First-principles data

[SCAN] scheelite-type lead molybdenum oxide: E_f = -1.94 eV atom⁻¹; vs measured: formation enthalpy -1051.9 kJ/mol (wulfenite, 298.15 K)